Computed values

Task: estimate the r²SCAN+rVV10 result for Pd2TiIn (space group Fm-3m).
Answer: shear modulus G 33 GPa and modulus of elasticity in tension 93 GPa

Q: What does DFT-r2SCAN give for double perovskite IrLuO6Sr2?
A: The ρ_calc is 7.92 g cm⁻³, the formation energy with respect to competing phases is -36 meV atom⁻¹, the energy of cohesion is 5.83 eV atom⁻¹ and the DOS at the Fermi level is 0.32 per eV per atom.

Task: estimate the DFT-r2SCAN result for CoNbSi (space group Pnma, orthorhombic).
Answer: B0 235 GPa

Q: What does DFT-r2SCAN give for the (211) surface of BaPd2P4 (space group I4/mmm) (remark: on (211), S next to Ba, H to P)?
A: The dissociation barrier of adsorbed H2S (r2SCAN) is 0.38 eV, the EFS(H2S dissociation, adjacent fragments, r²SCAN) is -0.13 eV and the ETS(H2S dissociation, r²SCAN) is -0.106 eV.

Q: What does DFT-r2SCAN give for monoclinic silver orthovanadate (remark: no self-trapped carrier was found)?
A: The electron self-trapping energy is 0.00 eV.

Q: What does DFT-HSE06 give for MgZn4Se5 (space group I-4)?
A: The theoretical direct band gap is 2.65 eV and the theoretical Eg^SOC is 2.51 eV.

Task: estimate the DFT-r2SCAN result for Ir7Tc (space group Fm-3m, cubic).
Answer: B0 375 GPa

Task: estimate the DD-RSH-CAM result for C2F4O4S (space group P2_1/c, monoclinic).
Answer: theoretical minimum direct energy gap less the fundamental gap with the dielectric-dependent range-separated hybrid DD-RSH-CAM 0.02 eV

When ZnO (P63mc) is measured, the band gap is 3.2 eV (wurtzite).
Task: estimate the DFT-HSE06 result for wurtzite zinc oxide.
Answer: theoretical direct band gap 2.55 eV

Q: What does r²SCAN+rVV10 give for the (0001) surface plane of CaIr (space group R-3m, rhombohedral)?
A: The E_vac − EF is 2.62 eV.

Task: estimate the r²SCAN+rVV10 result for the (110) surface plane of NaPb3Te4 (space group Cmmm, orthorhombic).
Answer: E_surf 0.48 J m-2

Q: What does HSE06, as a correction to r²SCAN give for the (100) surface plane of Ca6O8Ti (space group Fm-3m, cubic) (remark: from the mean of two faces 0.4 eV apart)?
A: The E_vac − EC (HSE06) is 0.30 eV and the ionisation energy (IE) of the most stable crystal face calculated with HSE06 is 5.55 eV.

Task: estimate the DFT-r2SCAN result for the (110) surface of Rb2LiYI6 (space group Fm-3m) (remark: perhaps lowered by a distortion).
Answer: E_surf 0.11 J m-2

Task: estimate the DFT-r2SCAN result for He_i in AgCu7 (space group Pmmm, orthorhombic).
Answer: He binding energy (one added atom) -3.25 eV, volume occupied by a single inserted He atom 12.6 Å3 and difference in total cell magnetic moment (with minus without one interstitial He atom) 0.00 Bohr magnetons

Task: estimate the DFT-r2SCAN result for Se4V5 (space group I4/m, tetragonal) (no spin).
Answer: E_form -0.73 eV atom⁻¹

Q: What does DFT-r2SCAN give for B2Li3O6Sc (space group P2_1/c, monoclinic)?
A: The B0 is 99 GPa.